Within r²SCAN+rVV10, Pd2Si3 (space group P63/mmc) is found to have a formation enthalpy of -0.3 eV/atom.